C8H16Br2S2Se in C2/c / r2SCAN+rVV10 / principal component of the electric field gradient at the bromine site 41.3 ×10²¹ V/m² / η of the EFG at Br 0.17 / magnitude of e²qQ/h at the Br site 308 MHz / highest Br NQR frequency 155 MHz
CsC₂N₅ in C2/c, #15 / r2SCAN meta-GGA / C46 0.9 GPa
Na2OsBr6 in P21/c / r2SCAN+rVV10 / mean Bader effective charge Q_B of Na 0.88 e / mean Bader effective charge Q_B of Os 1.13 e / mean Bader effective charge Q_B of Br -0.48 e
Mn₃Pt₇ in C2/m, #12 / r2SCAN meta-GGA / log-log slope of magnetic moment versus volume 0.43 / inverse volume compressibility 210 GPa